Within rev-vdW-DF2, WNb2S4Se2 (P-6m2, hexagonal) is found to have a volume of 20.1 Å³ per atom.